Simulation summary

compound  space group  system  theory  remark  result
GaAs  F-43m  compression ∥ [100], all other σij = 0  DFT-r2SCAN  -  transverse strain ε_[010] under an applied compressive strain of 0.8% 0.2 %; transverse strain ε_[010] under an applied compressive strain of 2% 0.6 %; transverse strain ε_[010] under an applied compressive strain of 4% 1.3 %; transverse strain ε_[010] under an applied compressive strain of 6% 2.0 %; transverse strain ε_[010] under an applied compressive strain of 8% 2.8 %; transverse strain ε_[010] under an applied compressive strain of 10% 3.6 %
InP  F-43m  under a constant hydrostatic pressure of 8 GPa, in tension along [111], other stresses relaxed, stress and strain counted from the hydrostatic state  DFT-r2SCAN  -  transverse strain along [1-10] at 27.5% tensile strain -5.0 %; transverse strain along [1-10] at 30% tensile strain -3.9 %
RuAl  Pm-3m  uniaxial tension along [100] superimposed on a constant hydrostatic tensile stress of 2 GPa, other stress components relaxed, stress and strain relative to the hydrostatic state  DFT-r2SCAN  -  transverse strain along [010] at 15% tensile strain -3.9 %; transverse strain along [010] at 16.4% tensile strain -4.3 %; transverse strain along [010] at 17.5% tensile strain -4.7 %; transverse strain along [010] at 18.1% tensile strain -4.9 %; transverse strain along [010] at 18.8% tensile strain -5.2 %; transverse strain along [010] at 20% tensile strain -5.7 %
LiTaO3  R3c  LiNbO3 prototype, [0001] compression, all other stresses zero  DFT-r2SCAN  -  transverse strain ε_[2-1-10] under an applied compressive strain of 12% 4.0 %
Nb  Im-3m  in tension along [110], other stresses relaxed  DFT-r2SCAN  the structure may change to another form before the highest stress  lateral strain normal to both the tensile axis and [001] at 3.1% elongation -3.2 %; lateral strain normal to both the tensile axis and [001] at 3.8% elongation -3.6 %; lateral strain normal to both the tensile axis and [001] at 5% elongation -4.2 %; lateral strain normal to both the tensile axis and [001] at 7.5% elongation -5.0 %; lateral strain normal to both the tensile axis and [001] at 10% elongation -5.6 %; lateral strain normal to both the tensile axis and [001] at 12.5% elongation -6.1 %
Si3N4  P63/m  structure type β-Si3N4, tensile axis ∥ [2-1-10], other σij = 0  DFT-r2SCAN  -  transverse strain along [0001] at 23.8% tensile strain -0.6 %; transverse strain along [0001] at 25% tensile strain -0.6 %
AlN  P63mc  wurtzite, [0001] tension at a fixed hydrostatic pressure of 8 GPa, other stress components relaxed, stress and strain relative to the hydrostatic state  DFT-r2SCAN  -  transverse strain along [2-1-10] at 1% tensile strain -0.2 %; transverse strain along [2-1-10] at 2.5% tensile strain -0.5 %; transverse strain along [2-1-10] at 5% tensile strain -0.9 %; transverse strain along [2-1-10] at 7.5% tensile strain -1.2 %; transverse strain along [2-1-10] at 10% tensile strain -1.5 %; transverse strain along [2-1-10] at 12.5% tensile strain -1.6 %
GaN  P63mc  wurtzite, [0001] tension at a fixed hydrostatic pressure of 8 GPa, other stress components relaxed, stress and strain relative to the hydrostatic state  DFT-r2SCAN  -  lateral strain normal to both the tensile axis and [2-1-10] at 15% elongation -1.8 %; lateral strain normal to both the tensile axis and [2-1-10] at 15.8% elongation -1.7 %; lateral strain normal to both the tensile axis and [2-1-10] at 17.5% elongation -1.7 %; lateral strain normal to both the tensile axis and [2-1-10] at 20% elongation -1.3 %
Al  Fm-3m  in compression along [110], other stresses relaxed  DFT-r2SCAN  past the first instability in r2SCAN  transverse strain ε_[001] under an applied compressive strain of 25% 9.1 %
TiN  Fm-3m  under a constant hydrostatic tension of 2 GPa, in tension along [100], other stresses relaxed, stress and strain counted from the hydrostatic state  DFT-r2SCAN  -  lateral strain normal to both the tensile axis and [010] at 1% elongation -0.2 %; lateral strain normal to both the tensile axis and [010] at 2.5% elongation -0.4 %; lateral strain normal to both the tensile axis and [010] at 5% elongation -0.8 %; lateral strain normal to both the tensile axis and [010] at 7.5% elongation -1.1 %
Ge  Fd-3m  ordered alloy with Sn on 1 of 8 Ge sites, Ge7Sn (P-43m), uncharged cell, stretched in the [111] direction with all other strains free to relax  DFT-r2SCAN  -  lateral strain normal to both the tensile axis and [1-10] at 15% elongation -1.4 %; lateral strain normal to both the tensile axis and [1-10] at 17.5% elongation -1.6 %; lateral strain normal to both the tensile axis and [1-10] at 20% elongation -1.9 %
MgO  Fm-3m  tensile loading in the [110] direction, uniaxial stress state  DFT-r2SCAN  past the first instability in r2SCAN  lateral strain normal to both the tensile axis and [001] at 32.5% elongation 4.1 %
Al3Sc  Pm-3m  L12 structure, in tension along [100], other stresses relaxed  DFT-r2SCAN  past the first instability in r2SCAN  lateral strain normal to both the tensile axis and [010] at 15% elongation -2.0 %; lateral strain normal to both the tensile axis and [010] at 17.5% elongation -2.4 %; lateral strain normal to both the tensile axis and [010] at 20% elongation -2.6 %; lateral strain normal to both the tensile axis and [010] at 22.5% elongation -2.7 %; lateral strain normal to both the tensile axis and [010] at 25% elongation -2.9 %; lateral strain normal to both the tensile axis and [010] at 27.5% elongation -3.2 %
Cu  Fm-3m  tensile loading in the [100] direction, uniaxial stress state  DFT-r2SCAN  past the first instability in r2SCAN  lateral strain normal to both the tensile axis and [010] at 10% elongation -3.2 %; lateral strain normal to both the tensile axis and [010] at 12.5% elongation -3.8 %; lateral strain normal to both the tensile axis and [010] at 15% elongation -4.3 %; lateral strain normal to both the tensile axis and [010] at 17.5% elongation -4.6 %; lateral strain normal to both the tensile axis and [010] at 20% elongation -5.0 %; lateral strain normal to both the tensile axis and [010] at 22.5% elongation -5.3 %
BN  F-43m  tensile loading in the [100] direction, uniaxial stress state  DFT-r2SCAN  past the first instability in r2SCAN  lateral strain normal to both the tensile axis and [010] at 42.5% elongation 1.3 %; lateral strain normal to both the tensile axis and [010] at 45% elongation 1.7 %; lateral strain normal to both the tensile axis and [010] at 47.5% elongation 2.1 %; lateral strain normal to both the tensile axis and [010] at 50% elongation 2.6 %; lateral strain normal to both the tensile axis and [010] at 52.5% elongation 3.1 %
Ru  P63/mmc  compression ∥ [10-10], all other σij = 0  DFT-r2SCAN  -  transverse strain ε_[-12-10] under an applied compressive strain of 0.8% 0.2 %; transverse strain ε_[-12-10] under an applied compressive strain of 2% 0.6 %; transverse strain ε_[-12-10] under an applied compressive strain of 4% 1.3 %; transverse strain ε_[-12-10] under an applied compressive strain of 6% 2.1 %; transverse strain ε_[-12-10] under an applied compressive strain of 8% 3.3 %; transverse strain ε_[-12-10] under an applied compressive strain of 10% 5.0 %
C  Fd-3m  tensile loading in the [110] direction, uniaxial stress state  DFT-r2SCAN  -  transverse strain along [001] at 1% tensile strain -0.1 %; transverse strain along [001] at 2.5% tensile strain -0.3 %; transverse strain along [001] at 5% tensile strain -0.5 %; transverse strain along [001] at 7.5% tensile strain -0.7 %; transverse strain along [001] at 10% tensile strain -1.0 %; transverse strain along [001] at 12.5% tensile strain -1.2 %
TaAl3  I4/mmm  D022 structure, in tension along [001], other stresses relaxed  DFT-r2SCAN  -  transverse strain along [100] at 15% tensile strain -1.3 %
MoSi2  I4/mmm  C11b structure, uniaxial [001] tension superimposed on a constant hydrostatic tensile stress of 2 GPa, other stress components relaxed, stress and strain relative to the hydrostatic state  DFT-r2SCAN  -  transverse strain along [100] at 1% tensile strain -0.2 %; transverse strain along [100] at 2.5% tensile strain -0.4 %; transverse strain along [100] at 5% tensile strain -0.8 %; transverse strain along [100] at 7.5% tensile strain -1.1 %
Al2O3  R-3c  corundum structure, uniaxial tension along [2-1-10], all other stress components relaxed  DFT-r2SCAN  past the first instability in r2SCAN  lateral strain normal to both the tensile axis and [01-10] at 15% elongation -1.6 %; lateral strain normal to both the tensile axis and [01-10] at 17.5% elongation -1.6 %; lateral strain normal to both the tensile axis and [01-10] at 20% elongation -1.5 %
Si  Fd-3m  ordered alloy with Mg on 1 of 16 Si sites, Si15Mg (F-43m), uncharged cell, stretched in the [111] direction with all other strains free to relax  DFT-r2SCAN  -  transverse strain along [1-10] at 1% tensile strain -0.3 %; transverse strain along [1-10] at 2.5% tensile strain -0.8 %; transverse strain along [1-10] at 5% tensile strain -1.5 %; transverse strain along [1-10] at 7.5% tensile strain -2.0 %; transverse strain along [1-10] at 10% tensile strain -2.4 %; transverse strain along [1-10] at 12.5% tensile strain -2.7 %
Ag  Fm-3m  tensile loading in the [110] direction, uniaxial stress state  DFT-r2SCAN  -  transverse strain along [001] at 8.8% tensile strain -7.7 %; transverse strain along [001] at 10% tensile strain -9.0 %
AuAl2  Fm-3m  fluorite structure, uniaxial tension along [111], all other stress components relaxed  DFT-r2SCAN  -  lateral strain normal to both the tensile axis and [1-10] at 1% elongation -0.3 %; lateral strain normal to both the tensile axis and [1-10] at 2.5% elongation -0.8 %; lateral strain normal to both the tensile axis and [1-10] at 5% elongation -1.5 %; lateral strain normal to both the tensile axis and [1-10] at 7.5% elongation -2.1 %; lateral strain normal to both the tensile axis and [1-10] at 10% elongation -2.7 %; lateral strain normal to both the tensile axis and [1-10] at 12.5% elongation -3.3 %
WSi2  I4/mmm  C11b structure, uniaxial [100] tension superimposed on a constant hydrostatic tensile stress of 2 GPa, other stress components relaxed, stress and strain relative to the hydrostatic state  DFT-r2SCAN  past the first instability in r2SCAN  lateral strain normal to both the tensile axis and [010] at 15% elongation -1.5 %; lateral strain normal to both the tensile axis and [010] at 15.6% elongation -1.5 %; lateral strain normal to both the tensile axis and [010] at 16.2% elongation -1.5 %; lateral strain normal to both the tensile axis and [010] at 16.9% elongation -1.5 %; lateral strain normal to both the tensile axis and [010] at 17.5% elongation -1.5 %